First-principles data

| formula | symmetry | case | theory | remark | substitution energy [eV] |
|---|---|---|---|---|---|
| PtPdNi2Si2 | P4mm | Al substituting for Ni, 1 in 8 | HSE | - | 2.14 |
| trigonal Ti3Mn8Ga | P3m1, trigonal | magnesium dopant on a titanium site (MgTi) (next to 12 Mn and 4 Ti), 1 in every 9 substituted | MS-B86bl | doubtful: it includes the strain energy of another functional's geometry | 1.51 |
| hexagonal pentatitanium trisilicide (Ti5Si3) | P6_3/mcm, hexagonal | platinum dopant on a silicon site (PtSi), 1 in every 12 substituted | r²SCAN | - | 0.46 |
| monoclinic Sc4BiAs2 | P2_1/m, monoclinic | tin dopant on a bismuth site (SnBi), 1 in every 4 substituted | SevenNet-0 (machine-learned potential) | doubtful: it relaxed to a cell whose proportions differ from the given one's by over 8% | -0.05 |
| NaCNS | Pnma | Cl substituting for S, 1 in 8 | GGA-PBEsol | - | 1.30 |
| trigonal IrGe4 | P3_121, trigonal | palladium dopant on a germanium site (PdGe) (site 1 of 3), 1 in every 24 substituted | GGA-PBEsol | - | 0.01 |
| trigonal Y3Ir2AgIn3 | P31m, trigonal | palladium dopant on an iridium site (PdIr), 1 in every 6 substituted | r2SCAN+rVV10 | doubtful: it includes the strain energy of another functional's geometry | -0.46 |
| rhombohedral K2TlGaF6 | R-3, rhombohedral | bromine dopant on a fluorine site (BrF), 1 in every 18 substituted | DFT-LDA | doubtful: it includes the strain energy of another functional's geometry | 2.30 |
| Cs2PdHgBr6 | I4/mmm | S substituting for Br (next to 1 Pd), 1 in 24 | r²SCAN | - | 2.00 |
| La6RhCo2 | P-31m | Y substituting for La, 1 in 18 | GGA-PBEsol | - | 0.05 |
| geikielite (MgTiO3) | R-3 | Si substituting for Mg, 1 in 8 | GGA-PBEsol | - | 2.89 |
| thortveitite-type scandium disilicate | - | niobium dopant on a silicon site (NbSi), 1 in every 8 substituted | r²SCAN | - | 2.62 |